With PET-OMat-S (machine-learned potential), we obtain for LaMnNbO6 in P312 an incompressibility of 136 GPa.

Calculations on CaRhAl5 in P4/mmm with HSE yield an incompressibility of 86 GPa.

With MACE-MPA-0 (machine-learned potential), we obtain for ordered Hf0.5Ti1.5NbN3 in P312, trigonal an incompressibility of 293 GPa.

With PET-MAD-S 1.6 (machine-learned potential), we obtain for ordered CdSe0.125Te0.875 in P-42m, tetragonal an incompressibility of 39 GPa.

With HSE, we obtain for ordered TiAuIn1.5Ga0.5 in Fmmm, orthorhombic an incompressibility of 112 GPa.

With LDA, we obtain for CuLaSn in F-43m, cubic an incompressibility of 80 GPa.

Calculations on Al2BGa4P7 in R3m, rhombohedral with PET-OMAD-S (machine-learned potential) yield an incompressibility of 86 GPa.

Calculations on CdInRh2 in P4/mmm, tetragonal with PET-OMat-S (machine-learned potential) yield an incompressibility of 140 GPa.

With GGA-PBEsol, we obtain for Ba2CuHg in R3m, rhombohedral an incompressibility of 16 GPa.

Calculations on Li2CoSnS4 in I-42m with GGA-PBEsol yield an incompressibility of 46 GPa.

Calculations on AlBInSb3 in Cm, monoclinic with GGA-PBEsol yield an incompressibility of 60 GPa.

With SevenNet-0+D3(BJ) (machine-learned potential), we obtain for O4ScTa in P2_1/c, monoclinic an incompressibility of 197 GPa.